Calculated properties

- ThAg$_2$Cs$_2$Se$_4$ in #12, at T = 300 K: r2SCAN+rVV10 frequency below which heat is carried in 100 nm grains (50%) 34 cm-1, frequency below which heat is carried in 100 nm grains (90%) 66 cm-1
- ZnBeSi$_2$As$_4$ in #82, at T = 300 K: r2SCAN meta-GGA frequency below which heat is carried in 100 nm grains (50%) 81 cm-1, frequency below which heat is carried in 100 nm grains (90%) 171 cm-1